Task: estimate the HSE06 ΔSCF on r2SCAN+rVV10 geometries result for an N atom (in C6H18N3Zr; bonded to 2 C and Zr; one of 3 alike) of the adsorbed product of the step Si-H* + Zr(NMe2)4 → Si-Zr(NMe2)3* + HNMe2 on H-covered Si(100)-p(2×1) with all dimers doubly occupied (one H per dimer Si) (θ = 0.85 nm⁻²) (remark: not checked against measurements; the product may have lower forms).
Answer: core-level N 1s binding-energy shift (relative to N bonded to 2 C and Zr in gaseous Zr(NMe2)4) 0.09 eV

Q: What does HSE06 hybrid DFT give for a Mg atom occupying an In lattice site (Mg_In) in monoclinic Al7InN8 in Cm (alloy with ordered site occupancies)?
A: The distance from the Mg atom to its nearest neighbour, N (charge 0) is 1.98 Å, the displacement of the Mg atom from the lattice site (charge 0) is 0.06 Å, the distance from the Mg atom to its nearest neighbour, N (charge -1) is 2.01 Å and the displacement of the Mg atom from the lattice site (charge -1) is 0.02 Å.

Q: What does r2SCAN on r2SCAN+rVV10 geometries give for a Cl atom (bonded to Si, and to Zn of the surface) of intact adsorbed SiCl4 on pristine surface of amorphous InGaZnO4 (θ = 0.86 nm⁻²) (remark: one small patch, and a learned potential made the glass; at best metastable, as a reacted form is lower)?
A: The Bader charge of Cl (ground state) is -0.67 e, the Bader charge of Cl (with the core hole, counting its charge) is 0.02 e and the adsorbate's gain of Bader electrons with the core hole (which overstates the charge transfer) is 0.22.

Task: estimate the r2SCAN+rVV10 result for the reaction HfCp(OMe)3 → Hf(C5H5)(OMe)2* + OMe* (with one of the surface's OH pulled off it and onto the Hf; HfCp(OMe)3 = (cyclopentadienyl)trimethoxohafnium) on hydroxylated monoclinic ZrO2(-111) with 4.5 bridging OH nm⁻² (1.33 nm² supercell).
Answer: Bader charge of the reacting Zr atom at the transition state 2.68 e and Bader charge of the reacting Hf atom at the transition state 2.57 e

Q: What does r2SCAN+rVV10 give for a free-standing (0001)-cut membrane of corundum-structured Al2O3 (R-3c) comprising 5 cationic layers (Miller indices referred to a 4.8 × 4.8 × 13.0 Å cell, clean surface) (remark: not checked against measurements)?
A: The mean bond length in cation layer 1 (counted from the surface, mean of both faces) is 1.798 Å, the mean bond length in cation layer 2 (counted from the surface, mean of both faces) is 1.900 Å and the mean bond length in cation layer 3 (counted from the surface, mean of both faces) is 1.906 Å.

Q: What does r2SCAN meta-GGA give for an O atom (bonded to 3 Ga; 2.63 Å from the defect) at interstitial H (charge -1; as a hydroxyl; nearest metals Zn at 2.4 Å, In at 2.7 Å, Ga at 2.7 Å, Zn at 2.7 Å and In at 2.8 Å) in amorphous 1:3:2 indium-gallium-zinc oxide (remark: not checked against measurements; a learned potential made the glass; metals trap two of the electrons, and in HSE06 such forms are almost never as stable as charge +1; includes a lasting rearrangement of the glass; without the cell's charged background, about 0.2 eV higher per unit of positive charge; with the core hole its sign may differ)?
A: The initial-state O 1s binding-energy shift (relative to its element's mean in the defect-free film) is 0.34 eV and the initial-state O 1s binding-energy shift (relative to the same atom without the defect) is -0.01 eV.

Task: estimate the r2SCAN+rVV10 result for an F atom (bonded to 3 Ru of the surface; one of 2 alike) of the adsorbed product of the step WF5* → WF4* + F* (earlier: WF6 dissociates at its bond to F) on uncovered (0001) face of ruthenium (θ = 0.99 nm⁻²) (remark: the product may have lower forms).
Answer: shortest bond length F-Ru (to the surface) 2.22 Å, longest bond length F-Ru (to the surface) 2.26 Å and height above the adsorbate-free surface's top heavy atom 1.6 Å

Task: estimate the RPBE result for W(110) with Ir on 1/4 of the lattice sites of the first layer (remark: the added element's arrangement is assumed).
Answer: work function 4.62 eV

Task: estimate the HISS result for a Mg atom occupying a Si lattice site (Mg_Si) in 4H-CSi (at the k site of Si, total magnetic moment 2 μ_B for q = 0 and 1 μ_B for q = -1) (remark: this method missed its lab check).
Answer: transition level above valence band (0/-1) 0.91 eV and transition level below conduction band (0/-1) 2.77 eV

Q: What does PBEsol ΔSCF on r2SCAN+rVV10 geometries give for a Mo atom (in ClMoO2; bonded to 2 O and Cl, and to O of the surface) of the adsorbed product of the step O-H* + MoO2Cl2 → O-MoO2Cl* + HCl on GaAs(110) with 1 ML of OH on Ga and 1 ML of H on As (1 ML = one per top-layer atom of that element) (θ = 0.74 nm⁻²) (remark: its lab check passed, but had no case like this; the surface is metastable, as it has a lower form; its calibration, in a metal, may not carry over; the product may have lower forms; less sure, as electrons probably drifted into a level that the hole pulls down; functionals disagree widely; less sure for a transition metal in a compound)?
A: The core-level Mo 3d5/2 binding energy (from the vacuum level of the adsorbate-free surface, calibrated to one measured line) is 236.33 eV.

Task: estimate the B2GP-PLYP-D3(BJ)//ωB97X-D3(BJ) result for the gas-phase dissociation Si(OMe)4 → Si(OMe)3 + OCH3 (remark: not checked against measurements).
Answer: bond dissociation energy at 0 K 5.31 eV

Q: What does transition-state theory on r2SCAN+rVV10 give for the reaction MoCp2H2 → MoH(C5H5)2* + H* (MoCp2H2 = bis(cyclopentadienyl)dihydridomolybdenum) on bare Cu(111) (0.88 nm² cell, gas at 10 Pa) (remark: this method missed its lab check on sticking probabilities; assumes that the H is carried off)?
A: The log10 of the net rate per site in s⁻¹, ignoring competing reactions (150 °C) is 4.2, the log10 of the net rate per site in s⁻¹, ignoring competing reactions (250 °C) is 4.2, the log10 of the net rate per site in s⁻¹, ignoring competing reactions (350 °C) is 4.1 and the log10 of the net rate per site in s⁻¹, ignoring competing reactions (450 °C) is 4.1.

Task: estimate the r2SCAN meta-GGA result for the Ba-N pair (Ba_Hf–N_O) in monoclinic HfO2 in P2_1/c (charge +3, at a 3-fold site of O, C1 symmetry, local vibrational mode: the highest of 2, mainly a stretch of O-N) (remark: its lab check passed, but had no case like this).
Answer: isotope shift of the harmonic wavenumber (¹⁵N in place of ¹⁴N at the defect's N) -27.4 cm-1 and isotope shift of the harmonic wavenumber (¹⁸O in place of ¹⁶O at an O 1.25 Å from the defect's N) -26.9 cm-1

Q: What does RPBE on rescaled r2SCAN geometries give for a freestanding 1.37 nm thick membrane with (100) surface orientation, made of cubic NZr in Fm-3m (thickness 6 ML, temperature 300 K, current direction [011]) (remark: not checked against measurements)?
A: The ballistic conductance per width is 16.2 G₀/nm, the ballistic conductance per cross-sectional area is 0.907 ×10¹⁵ S/m², the ratio to the bulk's ballistic conductance per area is 0.815 and the ratio to the bulk's conductivity (at the same constant relaxation time) is 0.760.

Task: estimate the optB88-vdW//rev-vdW-DF2 result for CH3C(CH)CH2* → CH3C(CH)CH* + H* on Mo(321) (remark: the same calculation in rev-vdW-DF2 missed its lab check).
Answer: activation barrier from the adsorbed reactant 0.55 eV

Task: estimate the r2SCAN meta-GGA result for an Y atom occupying a Ga lattice site (Y_Ga) in wurtzite GaN in P6_3mc (charge state 0) (remark: such values missed their lab check, which had only other elements).
Answer: initial-state Ga 2p binding-energy shift from the perfect crystal (mean over 3 atoms 3.2 Å from the defect's centre) 0.00 eV, initial-state Ga 2p binding-energy shift from the perfect crystal (mean over 7 atoms 3.3 Å from the defect's centre) -0.01 eV and initial-state Ga 2p binding-energy shift from the perfect crystal (one atom 5.1 Å from the defect's centre) 0.13 eV

Q: What does B2GP-PLYP-D3(BJ)//ωB97X-D3(BJ) give for gaseous Si(NMe2)(OH) (name: (dimethylamido)(hydroxo)silicon) (remark: not checked against measurements)?
A: The vertical ionization energy is 8.64 eV and the adiabatic ionization energy is 8.14 eV.

Task: estimate the G₀W₀@r2SCAN + r2SCAN+rVV10 relaxation energies result for a Si interstitial (Si_i) in 2H-MoTe2 (remark: a lower state may be missing; a charge may not be stable; not converged with the cell's size; not checked against measurements).
Answer: transition level above valence band (+1/0) -0.03 eV

Task: estimate the DFT (PBEsol) result for a single tantalum adatom on a bare TiC(100) surface (prior to any reaction with the substrate) (remark: the same calculation in r2SCAN+rVV10 missed its lab check).
Answer: binding energy against the free atom (positive if bound) 6.36 eV

Task: estimate the r2SCAN+rVV10 result for t-Hf0.5Zr0.5O2 (P42/nmc) with 3.12% N on the anion sites and 1.56% compensating O vacancies (per O site) (zero stress, one Hf16Zr16O61N2 special quasirandom structure (SQS)).
Answer: mean Bader charge of Hf 2.73 e, mean Bader charge of Zr 2.68 e, mean Bader charge of O -1.36 e and mean Bader charge of N -1.76 e

Task: estimate the r2SCAN+rVV10 result for the band of the Si-N stretch of NH2 bonded to Si (mixed with the motion of the slab's own bonds; one mode per cell) at the reacting site before the step N-H* + Si(nPr)Cl3 → N-Si(nPr)Cl2* + HCl on β-Si3N4(0001) surface terminated with 6.0 NH2 and 6.0 NH per nm² (cell area 1.5 nm²) (remark: such values missed their lab check in r2SCAN+rVV10).
Answer: harmonic wavenumber 839 cm-1 and harmonic wavenumber with D in place of H 798 cm-1

Q: What does a collision-limit estimate on PBE0-D3(BJ) with Lindemann falloff give for the gas-phase reaction SiF(CH3)3 → SiF(CH3)2 + CH3 (remark: not checked against measurements)?
A: The log10 of an upper bound on the rate constant in s⁻¹ (300 °C, in 100 Pa of N2) is -16.0.

Task: estimate the ωB97M-V/SMD//B3LYP-D4 result for the second transition state in the aqueous cleavage of the Si-N bond of Si(NHSiH3)3-NH2 (a cluster model of silicon nitride) by NH2OH (by its O) (3 further explicit waters, etchant at 1 mol/L, associative path; at this point: Si-N breaks).
Answer: Si-N Wiberg bond order (bond to the leaving group) 0.17, intrinsic atomic orbital charge on the central Si 1.74 e and intrinsic atomic orbital charge on the leaving N -0.82 e

Q: What does r2SCAN-D4//ωB97X-D3(BJ) give for the product adduct in the gas-phase ligand-exchange reaction of In(CH3)3 with AlH3 to give InH(CH3)2 and AlH2(CH3) (singlet state) (remark: not checked against measurements)?
A: The enthalpy at 298 K relative to the separated reactants is -156.1 kJ/mol.